Computed values

Compound  Symmetry  Case  Functional  Remark  Surface energy [J/m²]
Mg2Si  Pnma  (010) surface, 4.2 Å film  HSE06  doubtful: it includes the strain energy of another functional's geometry  0.8
MnAgAl2  P4/mmm  (110) surface, 9.8 Å film  PET-OMat-S (machine-learned potential)  -  1.4
Ga2Al3P4As  Imm2  (010) surface, 7.8 Å film  PET-OMat-S+D3(BJ) (machine-learned potential)  -  1.1
VMo11 (001) surface  Immm, #71  13.2 Å film  PET-MAD-S 1.6 (machine-learned potential)  -  3.0
MgGa2Te4 (101) surface  I-42m, #121  5.4 Å film  MACE-MPA-0 (machine-learned potential)  -  0.3
Ra2CaSeO6 (110) surface  Fm-3m, #225  11.7 Å film  MS0  doubtful: it includes the strain energy of another functional's geometry  1.2
Ca2LaZn2Ga2 (11-20) surface  R-3m, #166  11.1 Å film  r²SCAN  doubtful: the cells may differ in a second way, such as a distortion that only some of them made, so their differences needn't come from the stated change  1.1
Ti3GaO (110) surface  Cmcm, #63  5.9 Å film  PBEsol  -  2.2